Calculated properties

adsorbate-free Ru (0001) facet, surface Ru atom (bonded to 9 Ru, and to O and Ru of the adsorbate; 0.1 Å above the adsorbate-free surface's top heavy atom) beside the adsorbed product of the step RuO4 → RuO3* + O*, coverage 0.99 per nm² by r2SCAN on r2SCAN+rVV10 geometries (remark: the product may have lower forms) -> Bader charge on Ru in the ground state 0.17 e, q$_{Bader}$(Ru) with the core hole (hole charge included) -0.14 e